Simulation summary

one H2S molecule on free-standing graphene with a six-atom pore (one ring)
functional: rev-vdW-DF2 on r²SCAN+rVV10 geometries
remark: r2SCAN+rVV10 missed its lab check on the few such cases measured; one such state, which may not be the lowest
ΔE for dissociative chemisorption from the free gas: -9.71 eV

one CH4 molecule on free-standing monolayer hexagonal BN with a 13-atom nanopore (the three rings meeting at one B) whose 9 rim atoms each bear a single H
functional: HSE06-D3(BJ) on r²SCAN+rVV10 geometries
remark: r2SCAN+rVV10 missed its lab check on the few such cases measured; partly strain, at r2SCAN+rVV10's lattice constant; only a gas that has settled in a well meets a barrier
ΔE_TS for permeation (vs. free gas): -0.158 eV

one H2 molecule on free-standing monolayer 1H-MoS2 with a hole of one ring (three Mo and three S columns)
functional: rev-vdW-DF2 on r²SCAN+rVV10 geometries
remark: r2SCAN+rVV10 missed its lab check on the few such cases measured; the empty sheet may be in a higher spin state; one such state, which may not be the lowest
chemisorbed-state energy referenced to the gas phase: -0.56 eV